{"formula": "BeNi", "sg": "Pm-3m", "xc": "LAK", "density of states within about 0.2 eV of the Fermi level [states/eV per atom]": 0.447, "mean Fermi velocity [10⁵ m/s]": 4.451}
{"formula": "Mn2IrCo", "sg": "C2/m, #12", "case": "under 7.5 GPa", "xc": "AM05", "remark": "not the ground state", "magnetic moment [μB/atom]": 0.00}
{"formula": "Na2TiMoO6", "sg": "P4/mmm, #123", "xc": "PET-MAD-S 1.6 (machine-learned potential)", "bulk modulus [GPa]": 175}
{"formula": "iron selenide", "case": "2D sheet", "xc": "PBE", "remark": "doubtful", "work function [eV]": 4.37}